Simulation summary

## bond scission of adsorbed CH<sub>3</sub>CH(CH<sub>3</sub>)CHC(CH<sub>3</sub>)CH<sub>3</sub> that gives CH<sub>3</sub>C(CH<sub>3</sub>)CHC(CH<sub>3</sub>)CH<sub>3</sub>* and H* on ruthenium (10-15)
rev-vdW-DF2 results
carbon-hydrogen distance in the activated complex (bond being broken): 1.43 Å
modulus of the imaginary harmonic frequency of the transition structure on a rigid slab: 591 cm^-1
net adsorbate charge at the transition state from Bader analysis: -0.22 e
zero-point energy correction to the forward activation energy: -0.08 eV

## amorphous InGaO_x (In/Ga = 1/1), O atom (bonded to 1 In and 2 Ga at 1.78 to 2.11 Å), undefected host, quenched structure no. 3
HSE06 on r2SCAN geometries results
remark: such values missed their lab check; a learned potential made the glass
¹⁷O C_Q: 4.13 MHz

## clean (110) facet of W, reaction Mo(cht)(CO)3 → C10H7MoO3* + H* (by C-H scission; Mo(cht)(CO)3 = tricarbonyl(cycloheptatriene)molybdenum), 1.13 nm² periodic slab, gas held at 10 Pa
transition-state theory on r2SCAN+rVV10 results
remark: this method missed its lab check on sticking probabilities; the adsorbed molecule has a nearly broken bond
activation energy for reaction out of the adsorbed state from the Arrhenius equation at 250 °C: 0.33 eV
log₁₀ of the Arrhenius prefactor for the surface reaction starting from the adsorbed state, in s⁻¹, at 250 °C: 12.9
log10[k(250 °C)/s⁻¹] for the adsorbed precursor state reacting: 9.7

## protolytic elimination of CH<sub>4</sub> from Ga(CH<sub>3</sub>)<sub>3</sub> + N<sub>2</sub>H<sub>4</sub> to form Ga(NH<sub>2</sub>NH)(CH<sub>3</sub>)<sub>2</sub> in the gas phase
ωB97X-D3(BJ) results
ΔS‡ (298 K, 1 bar, singlet path, vs. separated reactants): -158.9 J/(mol K)
zero-point energy of the singlet transition state relative to the separated reactants: -5.5 kJ/mol